Simulation summary

a-SiO2 with 1.4 free OH/nm², ligand transfer O* + CCl4 → O-CCl3* + Cl*, which hands Cl to a top Si atom (originally bonded to 4 O), 1.45 nm² slab cell | r2SCAN+rVV10 (remark: one patch of a glass that a learned potential made; the saddle may be that of another motion; the site is in a strained three-membered ring; the surface is metastable, as it has a lower form) | zero-point energy contribution to the activation energy from the adsorbed state 0.02 eV | ZPE(TS) − ZPE(separated reactants) 0.04 eV
Si(100)-2×1 with the dangling bond of every dimer atom saturated by one H, etch step (*Si)2(*SiH)Si(CH3) + H2O(g) → (*Si)2Si(CH3)(OH) + *SiH2 (H2O breaking the Si-Si dimer bond), A_cell = 1.18 nm² | r2SCAN+rVV10 | zero-point contribution to the activation barrier measured from the adsorbed reactant -0.02 eV | ZPE correction to ETS (referenced to the separated reactants) 0.03 eV | ZPE correction to the reactant adsorption energy 0.04 eV | change in zero-point energy from the separated reactants to the product 0.01 eV
AlN(000-1) with adsorbed H, reaction H* + H* → H2(g) (recombinative desorption) at two neighbouring top atoms (N-H and N-H), three out of four top-layer atoms carry H, 1.00 nm² simulation cell | r2SCAN+rVV10 (remark: its electronic state is in doubt) | ZPE contribution to the activation energy -0.30 eV
H-covered Si(001)-2×1, with one C atom just under the site, reaction Si2H6(g) + H* → SiH3* + SiH4(g) (exchange with a surface group; the molecule's Si atom gives one of its own H atoms to the leaving group, and takes the surface's) at a surface Si atom, 2.36 nm² cell | r2SCAN+rVV10 | ZPE contribution to the surface reaction barrier Ea, referenced to the adsorbed reactant -0.05 eV | zero-point correction to ETS, with the separated reactants as the zero of energy -0.01 eV | zero-point energy correction to the adsorption energy before reaction 0.04 eV | ZPE(separated products) − ZPE(separated reactants) -0.02 eV
Si0.5Ge0.5(100)(2×1) with one Cl per dimer atom, etch step (*Ge)GeCl3 + Cl(g) → *Ge• + GeCl4(g) (Cl• breaking the last Ge-Ge back bond; once the site has reacted with 2 Cl2), site where one germanium atom initially binds three chlorine atoms at 2.17, 2.17 and 2.18 Å and a second germanium at 2.57 Å, in-plane cell area 1.22 nm² | r2SCAN+rVV10 (remark: includes the strain of a crowded layer; one random arrangement of the alloy) | zero-point energy contribution to the activation energy from the adsorbed state -0.01 eV
OH-covered a-HfO2 with 6.7 OH nm⁻², reaction O-H* + Ti(OiPr)4 → O-Ti(OiPr)3* + iPrOH (first ligand exchange), in-plane supercell area 1.19 nm² | r2SCAN+rVV10 (remark: crowded by its periodic images; one patch of a glass that a learned potential made) | ZPE contribution to the surface reaction barrier Ea, referenced to the adsorbed reactant -0.08 eV | zero-point correction to ETS, with the separated reactants as the zero of energy -0.07 eV
amorphous Si3N4 with 4.3 NH2 and 4.3 NH per nm², etch step (*N)2SiF2 + H2O(g) → (*N)SiF2(OH) + *NH (H2O breaking the Si-N back bond; once the site has reacted with 1 HF), at the Si that starts bonded to F at 1.59, F at 1.60, N at 1.72 and N at 1.73 Å, whose 1.72 Å bond breaks, 1.16 nm² cell | r2SCAN+rVV10 (remark: one patch of a glass that a learned potential made; one site of one small amorphous model; the surface is metastable, as it has a lower form) | zero-point contribution to the activation barrier measured from the adsorbed reactant -0.09 eV | ZPE correction to ETS (referenced to the separated reactants) 0.00 eV | ZPE correction to the reactant adsorption energy 0.09 eV
H-terminated Ge(001)-(2×1), reaction H* + H* → H2(g) (recombinative desorption; both atoms leave one Ge atom) with both atoms from the first of two neighbouring top atoms that aren't dimerised (GeH-H and SnH-H), in-plane supercell area 2.56 nm² | r2SCAN+rVV10 | ZPE contribution to the activation energy -0.11 eV | zero-point correction to ΔE_rxn, to the separated products -0.13 eV